Computed values

With HSE06-D3(BJ) on r²SCAN+rVV10 geometries, we obtain for one N2 molecule on a freestanding single h-BN layer with a 10-atom fused double-ring pore whose 8 rim atoms are each mono-H-terminated (the two faces of the relaxed defect are inequivalent, one labelled upper) (remark: r2SCAN+rVV10 missed its lab check on the few such cases measured; partly strain, at r2SCAN+rVV10's lattice constant) a barrier to pass through the sheet from its deepest physisorption well of 0.42 eV.